First-principles data

The (11-20) facet of sodium lithium strontium phosphide (Na2Li2SrP2) [R-3m, No. 166] (6.6 Å slab) was studied in r2SCAN, where its VBM depth below vacuum equals 3.57 eV.